First-principles data

gaseous SnI4⁻, doublet, anion of: tin tetraiodide by ωB97X-D3(BJ) → shortest Sn-I distance (center to ligand) 2.782 Å, longest Sn-I distance (center to ligand) 2.797 Å, smallest I-Sn-I angle 108 degrees, largest I-Sn-I angle 111 degrees